formula & space group & method & remark & ΔE (vs. P$\bar{4}$m2 phase) [meV per atom] \\
\hline
M-yttrium tantalate & C2/c & RPBE & doubtful: it includes the strain energy of another functional's geometry & -234.1 \\
ordered Zn$_{0.5}$Cd$_{0.5}$Te & I$\bar{4}$2d & PBE+D3 & doubtful: it includes the strain energy of another functional's geometry & -10.45 \\